Calculated properties

At the r2SCAN level, Sc4Mg3Rh (P4/mmm, #123) shows an unscreened intraband plasma energy of 3.62 eV, a smallest principal Drude plasma energy ħω_p of 3.29 eV, a position of the lowest plasmon resonance of 11.89 eV, a LSPR quality factor −ε′/ε″ (λ = 633 nm) of 0.31, a solar absorptivity of the opaque material of 42 % and a fraction of daylight transmitted by a 10-nm-thick film of 35 %.
According to r2SCAN, Ca4CuAg (C2/c, #15) has an unscreened intraband plasma energy of 3.15 eV, a smallest principal Drude plasma energy ħω_p of 2.73 eV, a position of the lowest plasmon resonance of 9.70 eV, a LSPR quality factor −ε′/ε″ (λ = 633 nm) of 1.7, a solar absorptivity of the opaque material of 27 % and a fraction of daylight transmitted by a 10-nm-thick film of 55 %.
According to r2SCAN, Y4Rh7Si6 (Im-3m, #229) has an unscreened intraband plasma energy of 2.64 eV, a position of the lowest plasmon resonance of 17.43 eV, a solar absorptivity of the opaque material of 50 %, a fraction of daylight transmitted by a 10-nm-thick film of 21 % and an average interband dielectric loss factor ε″ over the 800–2500 nm band of 22.
At the r2SCAN level, MgZn3Sb3 (R-3, #148) shows an unscreened intraband plasma energy of 3.33 eV, a smallest principal Drude plasma energy ħω_p of 2.57 eV, a position of the lowest plasmon resonance of 13.87 eV, a solar absorptivity of the opaque material of 57 %, a fraction of daylight transmitted by a 10-nm-thick film of 34 % and a width of the hyperbolic region of 0.00 eV.
At the r2SCAN level, Sc3Al2Ge4 (C2/m, #12) shows an unscreened intraband plasma energy of 2.78 eV, a smallest principal Drude plasma energy ħω_p of 2.32 eV, a position of the lowest plasmon resonance of 16.03 eV, a solar absorptivity of the opaque material of 46 %, a fraction of daylight transmitted by a 10-nm-thick film of 19 % and a width of the hyperbolic region of 0.00 eV.
According to r2SCAN, BaRu2Ge2 (Fddd) has an unscreened intraband plasma energy of 1.73 eV, a smallest principal Drude plasma energy ħω_p of 1.26 eV, a position of the lowest plasmon resonance of 12.25 eV, a solar absorptivity of the opaque material of 53 %, a fraction of daylight transmitted by a 10-nm-thick film of 26 % and a width of the hyperbolic region of 0.00 eV.
At the r2SCAN level, La2Rh3CuAs4 (P-4m2, #115) shows an unscreened intraband plasma energy of 3.81 eV, a smallest principal Drude plasma energy ħω_p of 2.24 eV, a position of the lowest plasmon resonance of 16.13 eV, a solar absorptivity of the opaque material of 47 %, a fraction of daylight transmitted by a 10-nm-thick film of 40 % and a width of the hyperbolic region of 0.00 eV.
At the r2SCAN level, Hf3NiIr2Zn2Al (Amm2) shows an unscreened intraband plasma energy of 3.09 eV, a smallest principal Drude plasma energy ħω_p of 2.48 eV, a position of the lowest plasmon resonance of 17.97 eV, a solar absorptivity of the opaque material of 43 %, a fraction of daylight transmitted by a 10-nm-thick film of 23 % and a width of the hyperbolic region of 0.00 eV.
At the r2SCAN level, YPtAu2 (I4/mmm, #139) shows an unscreened intraband plasma energy of 5.06 eV, a smallest principal Drude plasma energy ħω_p of 4.87 eV, a position of the lowest plasmon resonance of 12.05 eV, a solar absorptivity of the opaque material of 47 %, a fraction of daylight transmitted by a 10-nm-thick film of 25 % and a width of the hyperbolic region of 0.00 eV.
According to r2SCAN, Ba3Ag2Au (Cmmm) has an unscreened intraband plasma energy of 4.46 eV, a smallest principal Drude plasma energy ħω_p of 4.41 eV, a position of the lowest plasmon resonance of 8.81 eV, a solar absorptivity of the opaque material of 49 %, a fraction of daylight transmitted by a 10-nm-thick film of 45 % and a width of the hyperbolic region of 0.00 eV.
At the r2SCAN level, CaNi3Sn2 (P6_3/mmc, #194) shows an unscreened intraband plasma energy of 4.66 eV, a smallest principal Drude plasma energy ħω_p of 2.00 eV, a position of the lowest plasmon resonance of 13.34 eV, a LSPR quality factor −ε′/ε″ (λ = 633 nm) of 0.28, a solar absorptivity of the opaque material of 43 % and a fraction of daylight transmitted by a 10-nm-thick film of 41 %.
According to r2SCAN, La4Au (I4/m, #87) has an unscreened intraband plasma energy of 2.92 eV, a position of the lowest plasmon resonance of 10.61 eV, a LSPR quality factor −ε′/ε″ (λ = 633 nm) of 0.52, a solar absorptivity of the opaque material of 34 %, a fraction of daylight transmitted by a 10-nm-thick film of 23 % and a width of the hyperbolic region of 0.00 eV.
According to r2SCAN, HfTiRh2 (Fm-3m) has an unscreened intraband plasma energy of 6.10 eV, a position of the lowest plasmon resonance of 12.15 eV, a LSPR quality factor −ε′/ε″ (λ = 633 nm) of 0.04, a solar absorptivity of the opaque material of 41 %, a fraction of daylight transmitted by a 10-nm-thick film of 47 % and an average interband dielectric loss factor ε″ over the 800–2500 nm band of 20.
At the r2SCAN level, Y2IrSn4 (Amm2) shows an unscreened intraband plasma energy of 3.62 eV, a smallest principal Drude plasma energy ħω_p of 2.40 eV, a position of the lowest plasmon resonance of 13.75 eV, a solar absorptivity of the opaque material of 46 %, a fraction of daylight transmitted by a 10-nm-thick film of 22 % and a width of the hyperbolic region of 0.00 eV.
According to r2SCAN, MgAg2 (Cmcm) has an unscreened intraband plasma energy of 7.99 eV, a smallest principal Drude plasma energy ħω_p of 7.58 eV, a position of the lowest plasmon resonance of 7.57 eV, a LSPR quality factor −ε′/ε″ (λ = 633 nm) of 3.1, a solar absorptivity of the opaque material of 14 % and a fraction of daylight transmitted by a 10-nm-thick film of 45 %.
According to r2SCAN, PdRuO4 (Cmmm, #65) has an unscreened intraband plasma energy of 2.17 eV, a smallest principal Drude plasma energy ħω_p of 1.91 eV, a position of the lowest plasmon resonance of 8.47 eV, a solar absorptivity of the opaque material of 57 %, a fraction of daylight transmitted by a 10-nm-thick film of 28 % and a width of the hyperbolic region of 0.01 eV.
According to r2SCAN, Hf2V3Ir (R-3m) has an unscreened intraband plasma energy of 3.15 eV, a smallest principal Drude plasma energy ħω_p of 3.01 eV, a position of the lowest plasmon resonance of 9.15 eV, a LSPR quality factor −ε′/ε″ (λ = 633 nm) of 0.21, a solar absorptivity of the opaque material of 37 % and a fraction of daylight transmitted by a 10-nm-thick film of 15 %.
At the r2SCAN level, BaCa4Au5 (P4/mmm, #123) shows an unscreened intraband plasma energy of 5.11 eV, a smallest principal Drude plasma energy ħω_p of 4.39 eV, a position of the lowest plasmon resonance of 10.44 eV, a LSPR quality factor −ε′/ε″ (λ = 633 nm) of 1.0, a solar absorptivity of the opaque material of 34 % and a fraction of daylight transmitted by a 10-nm-thick film of 58 %.
According to r2SCAN, SrCuZn2Al (Imm2, #44) has an unscreened intraband plasma energy of 5.94 eV, a smallest principal Drude plasma energy ħω_p of 5.17 eV, a position of the lowest plasmon resonance of 12.12 eV, a LSPR quality factor −ε′/ε″ (λ = 633 nm) of 1.0, a solar absorptivity of the opaque material of 29 % and a fraction of daylight transmitted by a 10-nm-thick film of 30 %.
According to r2SCAN, Pt5TlAs (P4/mmm, #123) has an unscreened intraband plasma energy of 2.99 eV, a smallest principal Drude plasma energy ħω_p of 2.78 eV, a position of the lowest plasmon resonance of 20.02 eV, a LSPR quality factor −ε′/ε″ (λ = 633 nm) of 0.06, a solar absorptivity of the opaque material of 38 % and a fraction of daylight transmitted by a 10-nm-thick film of 14 %.
According to r2SCAN, La2Pd5Sn (I4mm, #107) has an unscreened intraband plasma energy of 1.76 eV, a smallest principal Drude plasma energy ħω_p of 1.60 eV, a position of the lowest plasmon resonance of 11.15 eV, a LSPR quality factor −ε′/ε″ (λ = 633 nm) of 0.07, a solar absorptivity of the opaque material of 44 % and a fraction of daylight transmitted by a 10-nm-thick film of 28 %.
At the r2SCAN level, NbCo3B2 (P6/mmm) shows an unscreened intraband plasma energy of 4.87 eV, a smallest principal Drude plasma energy ħω_p of 3.05 eV, a position of the lowest plasmon resonance of 16.93 eV, a LSPR quality factor −ε′/ε″ (λ = 633 nm) of 0.14, a solar absorptivity of the opaque material of 37 % and a fraction of daylight transmitted by a 10-nm-thick film of 21 %.
At the r2SCAN level, YPd6Cu5 (Cmmm, #65) shows an unscreened intraband plasma energy of 4.35 eV, a smallest principal Drude plasma energy ħω_p of 4.23 eV, a LSPR quality factor −ε′/ε″ (λ = 633 nm) of 0.02, a solar absorptivity of the opaque material of 40 %, a fraction of daylight transmitted by a 10-nm-thick film of 23 % and a width of the hyperbolic region of 0.00 eV.
According to r2SCAN, La4Pt3 (R-3c, #167) has an unscreened intraband plasma energy of 2.05 eV, a position of the lowest plasmon resonance of 2.60 eV, a spectral width of the transmission window above the plasmon of 0.00 eV, a LSPR quality factor −ε′/ε″ (λ = 633 nm) of 0.57, a solar absorptivity of the opaque material of 42 % and a fraction of daylight transmitted by a 10-nm-thick film of 42 %.